monoclinic HfO2 (P21/c), Br on O's site, charge +2, spin 1/2, on the O site with 3 Hf at a mean 2.08 Å, about C1 symmetry, nucleus: Br with 2 O at 2.34 to 2.55 Å and 4 Hf at 2.52 to 3.00 Å, part of the defect, 2.34 Å from the atom with the most spin by PBEsol on HSE06 geometries (remark: this charge is never the stable one) → quadrupole coupling eQVzz/h of ⁷⁹Br 231 MHz, net spin on the atom (in its Voronoi cell) 0.294 electrons
Pt_Ta in a-TaB2, mean across local environments, one per site by r²SCAN (remark: not checked against measurements; a learned potential made the glass; sites were chosen for an easy hop of the host's atom) → barrier to hop into a neighbouring Ta vacancy 0.59 eV
H at an interstitial site in amorphous In-Sn oxide (In:Sn = 5:1 at. ratio), model 3 (155 atoms/cell) by HSE06 (remark: a learned potential made the glass; the activation energy is too high, to judge by measurements on In-Ga-Zn oxides) → long-range migration barrier from the deepest site (charge +1) 1.43 eV
tetragonal (P42/nmc) Hf0.5Zr0.5O2 with Li on 6.25% of the cation sites and compensating vacancies on 4.69% of the O sites, stress-free, one quasi-random Hf15Zr15Li2O61 cell by LDA (remark: not checked against measurements; the tetragonal cell is distorted, and is tetragonal only on average; nearer to cubic than to tetragonal) → shortest edge of the pseudocubic cell 5.040 Å, middle edge of the pseudocubic cell 5.047 Å, longest edge of the pseudocubic cell 5.071 Å
gaseous Zr(OMe)4(PH3), name: tetramethoxo(phosphine)zirconium by ωB97X-D3(BJ) → shortest Zr-O distance (center to ligand) 1.932 Å, longest Zr-O distance (center to ligand) 1.977 Å, Zr-P distance 2.937 Å, smallest O-Zr-O angle 100 degrees, largest O-Zr-O angle 116 degrees, smallest O-Zr-P angle 70 degrees
amorphous Ga-Zn oxide (Ga:Zn = 1:1), O atom (bonded to 1 Ga and 2 Zn at 1.82 to 1.94 Å), defect-free, quenched sample 3 by LAK on r2SCAN geometries (remark: such values missed their lab check; a learned potential made the glass) → quadrupole coupling C_Q of ¹⁷O 4.19 MHz
tungsten diselenide (WSe2), recoiling Se atom, 2H, bonded to 3 W, 150-atom periodic cell, 0 K, lattice optimised with r2SCAN+rVV10, PKA direction about 3° off a bond, pointed at that neighbour, 3° from the closest bond, 46° off the c axis, path 0.1 Å from the W atom lying 2.5 Å ahead, ER = 35.7 eV (single run) by r2SCAN molecular dynamics → kinetic energy of the struck atom (at 63.45 fs) 6.27 eV, kinetic energy of the struck atom (at 93.94 fs) 2.69 eV, kinetic energy of the struck atom (at 137.82 fs) 0.37 eV, kinetic energy of the struck atom (at 208.29 fs) 1.14 eV, kinetic energy of the struck atom (at 310.75 fs) 0.64 eV, kinetic energy of the struck atom (at 465.52 fs) 0.81 eV
amorphous Ga-Zn oxide (Ga:Zn = 1:2), Zn atom (neighbours O at 1.88, 1.92, 1.99 and 2.04 Å; nearest metal Zn at 2.94 Å; 2.89 Å from the defect) at an O vacancy (charge +2; the missing O was bonded to 1 Ga and 3 Zn; nearest metals Zn at 2.5 Å, Zn at 2.7 Å, Zn at 2.8 Å, Zn at 2.9 Å and Ga at 3.0 Å) by r²SCAN (remark: such values missed their lab check; a learned potential made the glass; includes a lasting rearrangement of the glass) → quadrupole coupling C_Q of ⁶⁷Zn -21.4 MHz, field-gradient asymmetry η 0.54
gold (Au) (No. 225), Sn on Au's site at the coherent twin boundary on (111), relative to the bulk site by PBEsol on rescaled r2SCAN geometries (VASP) (remark: not checked against measurements) → site energy (0.0 Å from the fault's middle, in hexagonal stacking) -0.063 eV, site energy (2.4 Å from the fault's middle, in cubic stacking) -0.049 eV
clean InP(110), reaction As(CH3)3(g) → As(CH3)2* + CH3* (dissociative adsorption; As(CH3)2 goes to the P atom and CH3 to the In atom) at two bonded surface atoms (bare In and bare P), 1.47 nm² cell by r2SCAN+rVV10 → length of the new As-P bond in the product 2.34 Å, length of the new C-In bond in the product 2.17 Å
α-cristobalite SiO2(101) slab with 4.9 single Si–OH groups per square nanometer of surface, reaction In-O-H* + TiCl4 → In-O-TiCl3* + HCl (next cycle's ligand exchange; following O-H* + InMe3 → O-InMe2* + CH4 and then O-InMe2* + H2O → O-InMe(OH)* + CH4 and then O-InMe(OH)* + H2O → O-In(OH)2* + CH4; the grafted In is bonded to one O and one OH of the surface), in-plane supercell area of 1.63 nm² by transition-state theory on rev-vdW-DF2//r2SCAN+rVV10 (remark: r2SCAN+rVV10 missed its lab check on barriers; a lower path may exist; other bonds change too; the starting surface has a lower form) → log10 of the rate of crossing the barrier in s⁻¹ (from the gas at 1 Torr, per free site, 300 °C) 4.3, log10 of the rate of crossing the barrier in s⁻¹ (from the gas at 1 Torr, per free site, 400 °C) 3.8, log10 of the rate constant of crossing the barrier in s⁻¹ (from the adsorbed state, 100 °C) 1.8, log10 of the rate constant of crossing the barrier in s⁻¹ (from the adsorbed state, 200 °C) 4.2, log10 of the rate constant of crossing the barrier in s⁻¹ (from the adsorbed state, 300 °C) 5.8, log10 of the rate constant of crossing the barrier in s⁻¹ (from the adsorbed state, 400 °C) 6.9
beta-Si3N4 (P63/m), C on Si's site next to Hf on Si's site, charge -3, spin 1/2, about C1 symmetry, nucleus: N with 1 C at 1.42 Å and 2 Si at 1.70 to 1.72 Å, 1.42 Å from the atom with the most spin by PBEsol on HSE06 geometries → isotropic ¹⁴N hyperfine coupling a 4.72 MHz, axial ¹⁴N hyperfine coupling b (A∥ = a + 2b) 2.22 MHz, quadrupole coupling eQVzz/h of ¹⁴N -2.58 MHz, net spin on the atom (in its Voronoi cell) 0.052 electrons
wurtzite aluminum nitride (No. 186), Ge-N pair (Ge_Al–N_i), charge -1, spin 1/2, about Cs symmetry, nucleus: Al with 4 N at 1.87 to 1.89 Å, 3.21 Å from the atom with the most spin, mean of 2 alike by HSE06 (remark: this charge is never the stable one; the isotropic part lacks core polarization) → isotropic ²⁷Al hyperfine coupling a 8.21 MHz, axial ²⁷Al hyperfine coupling b (A∥ = a + 2b) 1.34 MHz
bilayer of a-Al2O3 on top of a-InGaZnO4, O atom (bonded to 1 H at 0.97 Å, 1 Ga at 1.85 Å and 1 Zn at 1.94 Å; bonded to the added H; 1.5 Å into the amorphous InGaZnO4 from the interface) at Sn on Ga's site with added H (charge +2; 2.0 Å into the amorphous InGaZnO4 from the interface) in a stack by HSE06 (remark: one small model of the interface; includes a wider rearrangement of the stack) → intrinsic-atomic-orbital (IAO) charge of O (ground state) -0.85 e
a shorted capacitor of wurtzite AlN (0001) between Ti-ended TiN(111) electrodes, 8 cation planes thick, rock-salt TiN strained to fit the film, abrupt single-domain model, with 1 N added for each outermost cation at its top interface, polarized toward the top interface by r2SCAN+rVV10 (remark: not checked against measurements) → out-of-plane zero-field polarization of the structure in the film's middle (counted from the layered hexagonal structure) 137.7 μC/cm², electric displacement field in the film's middle 139.8 μC/cm², out-of-plane strain in the film's middle (relative to the bulk at the same in-plane lattice) 0.3 %, mean out-of-plane polar cation-anion offset in the bulk 0.59 Å
a-InGaO (In:Ga = 1:5), O atom (of those within 4 Å) whose 1s level changes most at an O vacancy (charge +2) by r2SCAN with a full core hole (remark: such values missed their lab check; a learned potential made the glass; some sites aren't minima in HSE06; most sites include a lasting rearrangement of the glass) → shift of the centroid of the O K-edge absorption (relative to the same atom without the defect, mean over the 4 sites where it's bonded to 2 In and 2 Ga) -0.19 eV, shift of the centroid of the O K-edge absorption (relative to the same atom without the defect, mean over the 6 sites where it's bonded to 1 In and 2 Ga) -0.13 eV
(110)-oriented aluminum with 1.1 × 10¹⁴ bromine atoms/cm² added to its bare surface, recoil ejection of AlBr from the surface, single 2.765 eV recoil event, entire AlBr fragment knocked perpendicularly away from the surface, initially held by 7 Al–Al bonds with its Al atom 2.32 Å lower than the highest atom, lateral cell area 0.90 nm², 0 K by r2SCAN molecular dynamics → largest displacement in the slab (as the AlBr comes clear) 0.14 Å
V_GaH_2 complex near the Al2SiO5/GaN(0001) interface, interface 1 (Al2SiO5 on Ga-polar GaN(0001)), 3.5 Å into the GaN by HSE06 (remark: one site in one model; the defect moves or rebonds away from this site; includes a wider rearrangement of the stack; not checked against measurements) → passivation reaction energy (negative if exothermic) exchanging atoms with H2 molecules (Fermi level at mid-gap of GaN) -4.04 eV
a-InZnO (In:Zn = 1:1), O atom (bonded to 2 In and 2 Zn; 3.97 Å from the defect) at an O vacancy with one H 4.2 Å away (charge +1; as H on metal; the missing O was bonded to 3 In and 1 Zn; the metals nearest to the vacant site are In at 2.0 Å, In at 2.3 Å, In at 2.5 Å, Zn at 2.6 Å and Zn at 2.6 Å) by HSE06 on r2SCAN geometries (remark: such values missed their lab check; a learned potential made the glass) → quadrupole coupling C_Q of ¹⁷O 2.89 MHz
pre-reaction complex of the gas-phase protolysis HfI4 + (CH3)3CNH2 → Hf((CH3)3CNH)I3 + HI, 2S+1 = 1 by ωB97M-V//ωB97X-D3(BJ) (remark: not checked against measurements) → enthalpy at 298 K relative to the separated reactants -89.4 kJ/mol
CH3CH2I* → C2H5* + I* on Ir(111) already carrying 2.9 × 10¹⁴ PF3/cm², in-plane cell area 1.03 nm² by harmonic transition-state theory on rev-vdW-DF2 (remark: this method missed its lab check on clean surfaces' barriers; any barrier to entering the layer is left out) → log10 of the reaction probability per collision from the gas (300 °C, if the layer doesn't block it) 0.0
TS1 for Ga-O cleavage of Ga(OH)F(H2O)-OGa(OH)2(H2O) (Ga2O3 cluster model) by HF + H3O⁺ in aqueous solution, 3 further explicit waters, etchant at 1 mol/L, its parts already together, a path on which the metal first binds the new group; at this point: Ga-F forms by ωB97M-V/SMD//B3LYP-D4 → Ga-F Wiberg bond order (forming bond) 0.06
diamond (carbon), B-N pair (BC–NC), charge -1, spin 1/2, about Cs symmetry, nucleus: B with 1 N at 1.52 Å and 3 C at 1.57 to 1.59 Å, part of the defect, 2.73 Å from the atom with the most spin by r2SCAN on HSE06 geometries → quadrupole coupling eQVzz/h of ¹¹B 1.10 MHz, net spin on the atom (in its Voronoi cell) -0.001 electrons
IrO2 (P42/mnm), rutile-type structure, in shear on (110) along [001], other stresses relaxed by r²SCAN (remark: this method missed its lab check; in r2SCAN an instability sets in before the peak) → ideal shear strength (first peak of the true stress) 32.3 GPa, ratio of the ideal strength to the shear modulus 0.275
a single Au adatom on Cu(100) under 1.5% of biaxial compression by r2SCAN+rVV10 → energy change on exchange with a surface atom 0.275 eV
HfO2 on (0001) GaN, N atom (bonded to 4 Ga at 1.91 to 2.00 Å; 2.0 Å from the defect's centre; 1.5 Å into the GaN from the interface at the Ga face (0001) of GaN) at a Ga dangling bond (backed by three N) (charge 0; spin moment 1 μB; 0.7 Å into the GaN from the interface at the Ga face (0001) of GaN) in a stack by HSE06 ΔSCF (remark: atoms' shifts narrowly missed their lab check; one small model of the interface; the mean of any spin-split line) → core-level N 1s binding-energy shift (relative to the mean line inside the GaN without the defect) -0.06 eV
β-Ga2O3 (C2/m), Mg on Ga's site next to Sn on Ga's site, in its lowest form at each charge by DD-r2SCAN (remark: the supercell may bias an open shell's anisotropy; not checked against measurements) → slope of the formation energy with tensile biaxial strain in the (001) plane (charge +1, Fermi level at the valence band top) -158 meV/%, slope of the formation energy with tensile strain under uniaxial stress along [100] (charge +1, Fermi level at the valence band top) -34 meV/%
Si–N bond cleavage by aqueous OH⁻ in the silicon nitride cluster model SiF3-NHSiH3, 1 M etchant, 2 more waters treated explicitly, associative channel by ωB97M-V/SMD//B3LYP-D4 (remark: this method missed its lab check; the change with temperature is unreliable; ωB97M-V's Si-N barriers are far below those from measured etch rates) → Gibbs energy barrier at 80 °C (largest rise from the reactants or any minimum reached first) 64.3 kJ/mol, log10 of the Eyring rate per bond in s⁻¹ (80 °C, 1 mol/L of etchant) 3.4
Nb4N3 (No. 139), dissolved Mo, element-rich limits at μi = μi(pure element) or where a vacancy formation energy reaches zero, other compounds neglected by RPBE on r2SCAN geometries (remark: not checked against measurements; this route is in doubt) → equilibrium activation energy of diffusion as an interstitial, from its most stable site (Nb-rich) 8.42 eV, equilibrium activation energy of diffusion as an interstitial, from its most stable site (N-rich) 9.79 eV
zinc-blende ZnSe (No. 216), P dopant on a Se site (PSe), charge state -1 by r²SCAN → displacement of P from the lattice site 0.00 Å
EtOH adsorbed on hydroxylated monoclinic ZrO2(-111), with 2.3 terminal OH, 2.3 bridging OH and 2.3 H2O per nm², coverage 0.75 per nm², intact by HSE06-D3//r2SCAN+rVV10 (remark: not checked against measurements) → adsorption energy (negative if bound) -1.18 eV
cleavage of SiCl4* into SiCl3* and Cl* on NiSi(111) with Ni/Si termination and 1.9 preadsorbed Cp per nm², in-plane cell area 1.54 nm² by rev-vdW-DF2 (remark: this method missed its lab check on clean surfaces' barriers; the saddle is mainly another motion than the bond's breaking) → activation barrier from the adsorbed reactant 0.42 eV, energy of the transition state relative to the gas-phase reactant -0.08 eV